Calculated properties

[GGA-PBEsol] Al [Fm-3m], randomly placed Mg atoms on Al sites, 5.8 per 100 lattice sites: minimum Mg–Mg nearest-neighbor distance = 2.89 angstrom, smallest separation between any magnesium atom and its nearest aluminum neighbour = 2.84 angstrom, minimum Al–Al nearest-neighbor distance = 2.79 angstrom